{"compound": "alpha-cristobalite SiO₂ (101) surface carrying 4.9 × 10¹⁴ single silanols/cm²", "system": "band of the Si-O stretch of OH bonded to Si (mixed with the bend of OH bonded to Si; motion of the slab's own bonds; the lower in wavenumber of 2 such; 2 modes per cell) at the reacting site before the step O-SiMe3* + AlMe2(OiPr) → O-AlMe(OiPr)* + SiMe4 (earlier: SiMe3(NMe2) binds at O-H and loses NMe2 as HNMe2), 1.6 nm² cell", "method": "rev-vdW-DF2", "remark": "such values missed their lab check in r2SCAN+rVV10", "mean harmonic wavenumber weighted by IR intensity [1/cm]": 883}